First-principles data

When a free pair of neutral selenium and yttrium atoms (lowest state found, E_int/Vnn, with Vnn the nuclear repulsion energy) is calculated with scalar-relativistic r2SCAN (remark: not checked against measurements), the screening function (0.7 Å apart) is 0.0237, the screening function (0.8 Å apart) is 0.0166, the screening function (0.9 Å apart) is 0.0121, the screening function (1 Å apart) is 0.00885, the screening function (1.1 Å apart) is 0.00645 and the screening function (1.2 Å apart) is 0.00467.